Calculated properties

| formula | space group | functional | remark | formation energy [eV/atom] | lab value |
|---|---|---|---|---|---|
| rhombohedral calcium indium antimonide (CaIn4Sb2) | R-3m, #166 | rSCAN | doubtful: it includes the strain energy of another functional's geometry | -0.17 | - |
| BaMgCu2 | R3m | r²SCAN+D3(BJ) | - | 0.06 | - |
| tetragonal intermetallic AuRhCu2 | P4/mmm, #123 | vdW-DF-cx | - | 0.05 | - |
| orthorhombic Be4MgSe4Te | Imm2, #44 | PET-OMat-S (machine-learned potential) | - | -0.75 | - |
| tetragonal intermetallic Ti2Pt | I4/mmm, #139 | rMS-RPBEl | - | -0.76 | - |
| trigonal Na3HCl2 | P-3m1, #164 | r²SCAN+rVV10 | - | -1.50 | - |
| monoclinic intermetallic YCo3NiSn | P2/m, #10 | DFT (PBEsol) | - | -0.21 | - |
| monoclinic Y2In2Se5S | Cm, #8 | r²SCAN+D3(BJ) | - | -1.43 | - |
| orthorhombic rubidium silver fluoride (RbAg2F3) | Immm, #71 | PET-MAD-S 1.6 (machine-learned potential) | - | -1.73 | - |
| Hf5ZrAs8 | I-4 | PET-OMAD-S (machine-learned potential) | - | -0.88 | - |
| AlB2-type CrB2 | - | r2SCAN meta-GGA | - | -0.34 | formation enthalpy -31 kcal/mol (C32, hexagonal) |
| cubic intermetallic FeZn | Pm-3m, #221 | HSE06 hybrid DFT | - | 0.10 | - |
| triclinic ScBr2Cl | P1, #1 | PET-OMat-S+D3(BJ) (machine-learned potential) | - | -2.15 | - |
| Hf2Ti2Se5S3 | P1 | HSE06 hybrid DFT | doubtful: it includes the strain energy of another functional's geometry | -1.46 | - |
| hexagonal intermetallic Mg2Al | P63/mmc, #194 | HSE06 hybrid DFT | doubtful: it includes the strain energy of another functional's geometry | 0.05 | - |
| IrAsTe | Pca21 | PET-MAD-S 1.6 (machine-learned potential) | - | -0.51 | - |